Simulation summary

2H-SiC (P63mc), H substituting for Si, 1 in 24
functional: hybrid DFT (HSE06)
remark: doubtful
theoretical widest DOS gap near the Fermi level E_F: 1.492 eV
experimental value: undoped SiC (2H, P63mc): band gap = 3.33 eV (indirect)

LiO2 (Pa-3), (001) surface, 7.2 Å film
functional: DFT (PBEsol)
E_vac − E_F: 5.46 eV

In1 Na2 O4 Rh1 (P2/m), Mg-for-Na substitution (site 1 of 2), 1 out of 8
functional: r²SCAN+rVV10
theoretical widest DOS gap near the Fermi level E_F: 1.411 eV
theoretical E_LUMO − E_HOMO: 1.411 eV

Pd12 Sc3 Zr1 (P4/mmm), Ti-for-Sc substitution (site 2 of 2), 1 out of 6
functional: BEEF-vdW
density of states within about 0.4 eV of the Fermi energy: 0.481 states/eV per atom

Co5 Ta1 Ti5 W1 (Imm2)
functional: DFT (PBEsol)
E_form: -0.31 eV per atom

As1 P3 (Cm), Sn-for-As substitution, 1 out of 12
functional: rVV10
density of states within about 0.4 eV of the Fermi energy: 0.158 states/eV per atom

CoCl3, neutral Co vacancy in a sheet, 32-atom cell
functional: DFT (PBEsol)
valence band maximum below the vacuum level: 6.65 eV

vanadium aluminum carbide MAX phase (P63/mmc), neutral N at an interstitial site, 32 atoms per supercell
functional: DFT (LDA)
density of states within about 0.4 eV of the Fermi energy: 0.550 states/eV per atom

Cd1 Er1 Ni4 (F-43m), Pd-for-Ni substitution, 1 out of 16
functional: DFT (PBEsol)
ΔE_sub: -0.37 eV

IrNi3 (P4/mmm)
functional: DFT (r2SCAN)
E_form: 0.06 eV per atom

WAl5 (P6322), Ir substituting for W, 1 in 8
functional: HISS
density of states within about 0.4 eV of the Fermi energy: 0.171 states/eV per atom

Cd5 S4 Se1(100) surface (I-4), 4.6 Å slab
functional: DFT (r2SCAN)
electron affinity χ: 4.46 eV

Cu1 Mg2 Sc1 (I4/mmm)
functional: DFT (PBEsol)
bulk modulus B_0: 57 GPa

Br1 Cl1 O2 Tl2 (Pmm2)
functional: rVV10
bulk modulus B_0: 32 GPa

Cr1 Rh1 Ti2(110) surface (P4/mmm), 8.5 Å slab
functional: DFT (r2SCAN)
E_vac − E_F: 4.34 eV

Au3 In4 Sn2 (P-3m1), neutral vacant Sn site, 36-atom host supercell, chemical potentials taken from the elemental phases
functional: r²SCAN+SOC
remark: doubtful: it includes the strain energy of another functional's geometry
formation energy E_f: 0.57 eV